Calculated properties

r2SCAN ΔSCF on r2SCAN+rVV10 geometries run on bare (1̄11) surface of monoclinic HfO₂, surface O atom (bonded to 2 Hf, and to Mo of the adsorbate; 0.1 Å above the adsorbate-free surface's top heavy atom) beside intact adsorbed MoOCl4, θ = 0.76 nm⁻² (remark: its lab check passed, but had no case like this) finished: core-level O 1s binding energy (from the vacuum level of the adsorbate-free surface, calibrated to one measured line) = 536.24 eV, core-level O 1s binding-energy shift (relative to the substrate's own line) = 0.75 eV, initial-state part of the O 1s shift (relative to the substrate's own line) = 1.07 eV, final-state (screening) part of the O 1s shift (relative to the substrate's own line) = -0.32 eV
r2SCAN ΔSCF on r2SCAN+rVV10 geometries run on bare (11̄02) surface of α-Al₂O₃, O atom (bonded to H and C, and to Al of the surface; donating 2 H bonds to O) of intact adsorbed acetylacetone (enol), θ = 0.82 nm⁻² (remark: at best metastable, as a reacted form is lower) finished: core-level O 1s binding energy (from the vacuum level of the adsorbate-free surface, calibrated to one measured line) = 539.96 eV, core-level O 1s binding-energy shift (relative to the substrate's own line) = 3.95 eV, initial-state part of the O 1s shift (relative to the substrate's own line) = 3.52 eV, final-state (screening) part of the O 1s shift (relative to the substrate's own line) = 0.43 eV